Formula & Space group & Case & Functional & Remark & Result \\
\hline
threefold-coordinated Ga atom with one dangling bond and three N neighbours, near the interface between Al$_2$O$_3$ and Al$_{0.25}$Ga$_{0.75}$N(0001) & - & 0.9 Å into the Al0.25Ga0.75N from interface 1, the Ga face, (0001), of Al0.25Ga0.75N against Al2O3, total charge 0, reaction: Ga• + HF → Ga-F + H & HISS & one path at one site in one model; the released atom ends up bonded, not free; the reactants have a lower arrangement; not checked against measurements & formation energy of the initial state from the neutral dangling bond and gas-phase HF 0.45 eV \\
gaseous MnCl(CO)4⁺ & - & sextet, cation of: tetracarbonylchloromanganese & ωB97X-D3(BJ) & - & widest C–Mn–Cl angle 116 deg \\
pair of neutral Ge and Hf atoms in vacuum & - & lowest-energy electronic solution found, vs. two non-interacting atoms & scalar-relativistic MP2 & not checked against measurements; lacks spin-orbit coupling, which matters here & potential energy of interaction with the atoms 1 Å apart 173.5 eV; potential energy of interaction with the atoms 1.1 Å apart 109.7 eV; potential energy of interaction with the atoms 1.2 Å apart 69.53 eV; potential energy of interaction with the atoms 1.3 Å apart 44.09 eV; potential energy of interaction with the atoms 1.4 Å apart 27.75 eV; potential energy of interaction with the atoms 1.5 Å apart 17.14 eV \\
bare Mo(110) & - & reaction C5H14NSi* + H2O → SiMe3(NMe2) + OH* at a full inhibitor layer of (dimethylamino)trimethylsilane (bound by SiMe3(NMe2) → SiC5H14N* + ½ H2; 2.0 per nm²), 1.54 nm² cell & r2SCAN+rVV10 & - & zero-point vibrational energy (ZPVE) correction to the transition-state energy vs separated reactants -0.06 eV \\
an extra Al atom in amorphous LaAlO3 & - & charge +3, mean over cells' lowest sites & r²SCAN & a learned potential made the glass & Q$_B$(Al) 2.56 e; spin moment of the whole cell (N↑ − N↓) 0 Bohr magnetons \\
reaction Ru(EtCp)2* + O* → Ru(EtCp)* + cyclo[C(CH2CH3)(O)CHCHCHCH]* on Ru(0001) & - & - & harmonic transition-state theory on rev-vdW-DF2 & this method missed its lab check on barriers; the path may rise further; only an estimate, as no saddle converged & log10 of the forward rate coefficient in s⁻¹ per surface site at 200 °C, for unit coverages of the reactants 1.4; log10 of the forward rate coefficient in s⁻¹ per surface site at 300 °C, for unit coverages of the reactants 3.3; log10 of the forward rate coefficient in s⁻¹ per surface site at 400 °C, for unit coverages of the reactants 4.7; log10 of the reverse rate constant in s⁻¹ at 300 °C, per site at unit coverages -3.6 \\
the gas-phase reaction Cr(CO)5(thf) → Cr(CO)5 + THF & - & thf: tetrahydrofuran & ωB97M(2)//PBE0-D3(BJ) & this method missed its lab check & bond-breaking enthalpy at 298 K 115.6 kJ/mol \\
zb-GaN supercell with Zn substituted at 6.25% of the cation positions and 2.08% of the N positions emptied to compensate & - & cell and ions relaxed to zero stress, single Ga$_{45}$Zn$_3$N$_{47}$ SQS cell & PBEsol & not checked against measurements & energy relative to the wurtzite phase -0.3 meV per formula unit \\
interstitial H in non-crystalline Ga$_2$O$_3$ & - & model 5 (180 atoms/cell) & DD-PBE0 & a learned potential made the glass; not checked against measurements & thermodynamic transition level (+1/-1) below E$_C$ (most favorable site per charge state, only hydride configurations at q = -1) 0.48 eV; trap depth below E$_C$ of the (+1/-1) level, with the energetically preferred site taken for each charge 0.73 eV \\
polar orthorhombic (Pca21) ZrO$_2$ & - & coherent (nucleation-free) switching via the tetragonal phase, (001) film, +2% biaxial strain & r2SCAN+rVV10 & this method missed its lab check; real films switch at far lower fields & intrinsic coercive field for forward switching, from the steepest slope of the energy path 9.8 MV/cm; intrinsic coercive field from the maximum slope of the switching path, backward 9.8 MV/cm \\
beta-trisilicon tetranitride & - & $\mathrm{V_{N}}$-$\mathrm{Ti_{Si}}$, charge 0, spin 1/2, on the N site with 3 Si at a mean 1.73 Å, about Cs symmetry, nucleus: Si with 4 N at 1.71 to 1.74 Å, 3.17 Å from the atom with the most spin, mean of 2 alike & DD-PBE0 on HSE06 geometries & the isotropic part lacks core polarization & isotropic ²⁹Si hyperfine parameter A$_{iso}$ -8.02 MHz; axial component b of the ²⁹Si hyperfine tensor (A∥ = a + 2b) -0.43 MHz \\
amorphous ternary oxide containing gallium and zinc in a mole ratio of 2 to 1 & - & O atom (bonded to 3 Ga at 1.83 to 1.91 Å), non-defective cell, melt-quench realization 1 & r2SCAN with semicore states & such values missed their lab check; a learned potential made the glass & C_Q(¹⁷O) 5.06 MHz \\
metallic rhodium & Fm-3m & suspended (110)-oriented film, 1.21 nm in thickness,, number of atomic layers: 9, T: 300 K, transport axis: [001] & PBEsol + non-self-consistent spin-orbit coupling on rescaled r2SCAN geometries & not checked against measurements; functionals differ widely on its moments & width-normalized ballistic conductance at ΔE$_F$ = -0.2 eV 18.5 G₀/nm; width-normalized ballistic conductance at ΔE$_F$ = -0.1 eV 20.4 G₀/nm; width-normalized ballistic conductance at ΔE$_F$ = +0.1 eV 21.9 G₀/nm; width-normalized ballistic conductance at ΔE$_F$ = +0.2 eV 21.5 G₀/nm \\
titanium monoaluminide & P4/mmm & suspended (001)-oriented film, 3.05 nm in thickness,, indices of the four-atom cell, 15 atomic layers, both faces Al-terminated, 300 K, current along [1-10] & PBEsol on rescaled r2SCAN geometries & not checked against measurements & width-normalized ballistic conductance at ΔE$_F$ = -0.2 eV 31.1 G₀/nm; width-normalized ballistic conductance at ΔE$_F$ = -0.1 eV 31.5 G₀/nm; width-normalized ballistic conductance at ΔE$_F$ = +0.1 eV 26.2 G₀/nm; width-normalized ballistic conductance at ΔE$_F$ = +0.2 eV 24.0 G₀/nm \\
the gas-phase dissociative electron attachment e⁻ + NbMe2 → NbMe + CH3⁻ & - & - & CCSD(T)//ωB97X-D3(BJ) & not checked against measurements & E$_{th}$ (thermochemical, 0 K) 2.78 eV \\
BPSG oxide with atomic ratios B/Si = 3/14 and P/Si = 2/14 (simulation cell Si$_{28}$B$_6$P$_4$O$_{75}$) & - & one Ne atom, at the bottleneck window of one cell, a ring made up of 7 Si, 1 B, 3 P and 11 O, centered 2.42 Å from the nearest atom of the guest-free glass, shortest contact r(Ne···O) = 2.53 Å & r2SCAN+rVV10 & not checked against measurements; the glass is a bond-switching model & overall permeation barrier along the optimal minimum-energy path (MEP) through the glass, referenced to the isolated gas species 0.12 eV; diffusion barrier (highest point on the lowest-barrier path through the glass, relative to the lowest-energy site) 0.29 eV; change in the permeation barrier due to zero-point motion 0.02 eV \\
diamond cubic Si & Fd-3m & Au on Si's site next to B on Si's site, charge +1, C3v symmetry, local vibrational mode: the only one, 2-fold degenerate & r²SCAN & - & harm. freq. 597 cm-1; harmonic mode frequency ω (64-site supercell, Brillouin zone sampled at one point) 628 cm-1; mode wavenumber in the harmonic approximation (defect B as B-10 rather than B-11) 619 cm-1 \\
single Ir adatom on a pseudomorphic two-layer Pt film on Ir(111) & - & - & transition-state theory on PBEsol with r2SCAN+rVV10's prefactor & not checked against measurements; functionals disagree on its spin; the added element's arrangement is assumed & surface-diffusion hop rate per path, lowest-barrier direction, 25 °C 1.1e+08 s⁻¹; surface-diffusion hop rate per path, lowest-barrier direction, 100 °C 7.4e+08 s⁻¹; surface-diffusion hop rate per path, lowest-barrier direction, 250 °C 6.5e+09 s⁻¹; surface-diffusion hop rate per path, lowest-barrier direction, 400 °C 2.1e+10 s⁻¹ \\
strontium-doped HfO$_2$ in the polar Pca2_1 phase, Sr on 3.12% of cation sites with compensating V_O on 1.56% of O sites & - & Hf$_{31}$SrO$_{63}$ SQS supercell, one configuration, matched to the polar phase's (111) plane at 0% biaxial strain, own lowest-energy orientation & r2SCAN+rVV10 & not checked against measurements & energy relative to the polar orthorhombic Pca2_1 film 0.0 meV per formula unit \\
IGZO & R3m & $\mathrm{La_{Zn}}$, ordered structure, +1 charge state & r2SCAN + T-matrix & not checked against measurements; the defect's scattering is probably a little low; a weak resonance can come from the cell's size; the real, disordered material conducts heat much less well & ν$_{res}$ for phonon scattering 1.5 THz \\
In-Ga-Zn oxide (amorphous, 3:1:2 metal atomic ratio) & - & Zn atom (bonded to 4 O at 1.94 to 2.02 Å), non-defective cell, melt-quench realization 5 & r2SCAN with semicore states & such values missed their lab check; a learned potential made the glass & ⁶⁷Zn NMR quadrupolar coupling parameter C_Q 25.2 MHz \\
aqueous conversion of [MoOCl(OH)2(H2O)2] (distorted octahedral, doublet) to [MoOCl(OH)2(H2O)] (square pyramidal, doublet) & - & mass-balanced with liquid-phase water & PBE0-D3(BJ)/SMD//B3LYP-D4 with no outer waters & not checked against measurements & ΔG⦵ at 25 °C -1.5 kJ/mol \\
otherwise clean GaN(10-10) & - & reaction Cl* + H* → HCl(g) (recombinative desorption) at two bonded surface atoms (Ga-Cl and N-H), 1.32 nm² cell & HSE06-D3(BJ)//r2SCAN+rVV10 & r2SCAN+rVV10 missed its lab check on barriers; no saddle was found & activation energy E$_a$ 3.26 eV \\
gas-phase dissociation RuCpH → RuH + Cp & - & - & r2SCAN-D4//ωB97X-D3(BJ) & not checked against measurements & BDE at 0 K 3.66 eV \\
(001)-(2×1) surface of Si$_{0.5}$Ge$_{0.5}$ strained to silicon (−2.0%), hydrogen-terminated away from the reaction site & - & reaction SiH2Cl2(g) → SiH2Cl* + Cl* (dissociative adsorption; SiH2Cl goes to the Ge atom and Cl to the Si atom) at the two atoms of one dimer (bare Si and bare Ge), surface supercell of 2.36 nm² & transition-state theory on HSE06-D3(BJ)//r2SCAN+rVV10 & r2SCAN+rVV10 missed its lab check on barriers; a barrierless path may exist; one random arrangement of the alloy & lg(k/s⁻¹), adsorbed state → TS, at 800 °C 10.9; lg(k/s⁻¹), adsorbed state → TS, at 1000 °C 11.0 \\
gas-phase ion-pair formation e⁻ + SiH2(NCMe) → SiH(NCMe)⁺ + H⁻ + e⁻ & - & NCMe: acetonitrile & PBE0-D3(BJ)//ωB97X-D3(BJ) & not checked against measurements & E$_{th}$ (thermochemical, 0 K) 8.75 eV \\
SiH2I2 adsorbed on bare C54-TiSi2(001) & - & coverage 0.64 per nm², intact & rev-vdW-DF2 & not checked against measurements; the thin slab distorts; the surface is metastable, as it has a lower form; at best metastable, as a reacted form is lower in r2SCAN+rVV10 & adsorption energy (negative if bound) -1.40 eV \\
Si2N2O on Si(001) & - & mean line of the regular Si atoms inside the Si in a stack & PBEsol on HSE06 geometries & one small model of the interface; the frozen core made Si's shifts 12% too large in test molecules & standard deviation of per-atom Si 2p shifts in the initial-state approximation 0.12 eV \\
lead zirconate titanate 50/50 & R3m & $\mathrm{Zn_{Pb}}$, substitutional site 3a, coordination number 9 with O ligands, mean bond length at the site 2.77 Å & r²SCAN & a lower state may be missing & number of singly occupied orbitals in the +2 charge state 0.0 \\
gas-phase S atom loss from ZrS⁺ to form Zr⁺ & - & - & ωB97M-V//ωB97X-D3(BJ) & not checked against measurements; an atom's spin-orbit lowering may be too small & dissociation energy D_0 5.19 eV \\
SiFN(CH$_3$)$_2$* → N(CH$_3$)$_2$* + SiF* on Co/Si-terminated CoSi(100) & - & - & harmonic transition-state theory on RPBE//rev-vdW-DF2 & - & log10 of the forward rate coefficient in s⁻¹ at 200 °C 3.7; log10 of the forward rate coefficient in s⁻¹ at 300 °C 5.4; log10 of the forward rate coefficient in s⁻¹ at 400 °C 6.6; log10 of the reverse rate constant in s⁻¹ at 300 °C, per site at unit coverages 7.2 \\
[Pt(C$_3$H$_4$N$_2$)(H$_2$O)$_3$]2+ in water & - & square planar, singlet, ligand bound by 1 ring N, protonated at ring N; ligand, in any protonation state: pyrazole & B3LYP-D4/C-PCM with 12 explicit outer waters & - & average Pt–N(ring) bond length 1.997 Å; d$_{avg}$(Pt–OH₂) 2.045 Å; number of hydrogen bonds donated to outer-sphere water molecules 6; count of accepted hydrogen bonds from outer-sphere water 1 \\